Computed values

Crystal & Space group & Theory & Result \\
\hline
C$_2$H$_8$AuClN$_4$S$_2$ & C2/c, #15 & r²SCAN+rVV10 & hole effective mass along [001] 0.36 m_e; b-axis hole mass m$_h$,b 7.9 m_e; hole effective mass perpendicular to the bc plane 18 m_e \\
potassium thallium tin selenide (KTlSnSe$_2$) & C2/m, #12 & r²SCAN+rVV10 & hole effective mass at 12 degrees from the crystallographic c direction 0.98 m_e; b-axis hole mass m$_h$,b 1.6 m_e; effective hole mass along a direction tilted 12° from the normal to the b–c plane 2.2 m_e \\
cesium manganese palladium fluoride (Cs$_4$Mn$_2$PdF$_{12}$) & I4$_1$/amd, #141 & r²SCAN+U & m$_h$* (ab plane) 42 m_e \\
ZnInTiF6 & C2/c & r²SCAN+U & effective mass of holes in the a direction 14 m_e \\
MnPt2O6 & P-31m & r²SCAN & m$_h$* (ab plane) 3.7 m_e; hole effective mass along [001] 3.0 m_e \\
RbFeF4 & P4/mbm & r²SCAN+U & m$_h$* (ab plane) 5.2 m_e; hole effective mass along [001] 6.5 m_e \\
americium chloride (AmCl$_5$) & P-1, #2 & r²SCAN+rVV10 & m$_h$* (7° from b) 1.1 m_e; effective mass of holes at 2° to the a-axis 2.3 m_e \\
beryllium aluminum hydride (BeAlH$_5$) & P2$_1$, #4 & r²SCAN & hole effective mass perpendicular to the bc plane 0.81 m_e; b-axis hole mass m$_h$,b 1.4 m_e; hole effective mass along [001] 14 m_e \\